Calculated properties

rhombohedral CsLiTaNbO6 [R3m] by DFT-PBE (remark: doubtful: it includes the strain energy of another functional's geometry) => ΔH_f -2.41 eV/atom
TaWAl6 [C2/m] by DFT-PBEsol => ΔH_f -0.22 eV/atom